First-principles data

Formula & Space group & System & Method & Result \\
\hline
tetragonal intermetallic Ti3RhZn2 & No. 99 & neutral Va_Ti defect (next to 9 Ti and 5 Zn), 24 atoms per supercell & hybrid DFT (HSE06) & DOS within ~0.4 eV of EF 0.545 states/eV per atom \\
trigonal Pt2Bi3Te (platinum bismuth telluride) & No. 147 & Pb_Pt defect (next to 6 Bi), sublattice concentration 1/12 & hybrid DFT (HSE06) & DOS within ~0.4 eV of EF 0.373 states/eV per atom \\
cubic intermetallic La4Pt3Au & No. 221 & neutral Au_La defect (next to 2 Au and 4 Pt), 32 atoms per supercell & DFT-PBEsol & DOS within ~0.4 eV of EF 0.566 states/eV per atom \\
ScNi2Au & P4/mmm & neutral Sc-on-Au antisite, 32-atom cell & DFT-PBEsol & DOS within ~0.4 eV of EF 0.352 states/eV per atom \\
monoclinic intermetallic Pt3In & No. 12 & Sn_In defect, sublattice concentration 1/8 & DFT-PBEsol & DOS within ~0.4 eV of EF 0.642 states/eV per atom \\
orthorhombic Sr2RuCo3Ge4 (strontium ruthenium cobalt germanide) & No. 21 & Au_Co defect (site 2 of 3), sublattice concentration 1/9 & DFT (r2SCAN) & DOS within ~0.4 eV of EF 0.517 states/eV per atom; spin polarization P close to the Fermi level -0.67 %; net μ_spin per cell 3.313 μB; maximum spin magnetic moment on a single atom 1.223 μB \\
TaNi7As2 & I4/mmm & neutral Ta vacancy, 50-atom cell & DFT-PBEsol & DOS within ~0.4 eV of EF 0.503 states/eV per atom \\
tetragonal NbMoO4 (niobium molybdenum oxide) & No. 119 & - & r2SCAN+SOC & DOS within ~0.4 eV of EF 0.268 states/eV per atom \\
monoclinic Cu2GeTe3 & No. 8 & Pd_Cu defect, sublattice concentration 1/10 & SG4 & DOS within ~0.4 eV of EF 0.290 states/eV per atom \\
orthorhombic intermetallic Pd5Cu3 & No. 65 & - & DFT (LDA) & DOS within ~0.4 eV of EF 0.926 states/eV per atom \\
orthorhombic GePt2Si & No. 26 & - & optPBE-vdW & DOS within ~0.4 eV of EF 0.267 states/eV per atom \\
tetragonal Nb5Se4 (niobium selenide) & No. 87 & Hf_Nb defect (12-fold site), sublattice concentration 1/15 & MS-B86bl & DOS within ~0.4 eV of EF 0.539 states/eV per atom \\
orthorhombic CSiZr3 & No. 63 & - & vdW-DF & DOS within ~0.4 eV of EF 0.652 states/eV per atom \\
Mn5Si3-type Si3Ti5 & - & Bi_Ti defect (8-fold site), sublattice concentration 1/30 & optPBE-vdW & DOS within ~0.4 eV of EF 0.775 states/eV per atom \\
NbCr2Se6 (niobium chromium selenide) & - & neutral Nb_Cr defect in a sheet, 27 atoms per supercell & DFT (r2SCAN) & DOS within ~0.4 eV of EF 0.272 states/eV per atom; spin polarization P close to the Fermi level 9.65 %; maximum spin magnetic moment on a single atom 2.593 μB \\
tetragonal intermetallic Hf2GaBi3 & No. 115 & neutral O_i defect, 24 atoms per supercell & r2SCAN+D3(BJ)-ATM & DOS within ~0.4 eV of EF 0.409 states/eV per atom \\